Calculated properties

LDA (VWN) predicts that ordered Na0.75Li0.25I (space group Pm-3m, No. 221) (remark: doubtful: it includes the strain energy of another functional's geometry) has a ΔH_mix relative to NaI (Fm-3m) and LiI (Fm-3m) of 15.72 meV atom⁻¹.
r2SCAN+D4 gives the (010) surface plane of N2OSi2 (space group Cmc2_1, No. 36) (slab thickness = 11.1 Å) an ionisation energy of 6.8 eV.
DFT (PBE) gives AlIn2N3 (space group Cmc2_1, No. 36) an E_f of -0.3 eV/atom.
DFT (PBEsol) predicts that CaSn3Te4 (space group Pm-3m, No. 221) has a volume of 31 Å^3/atom.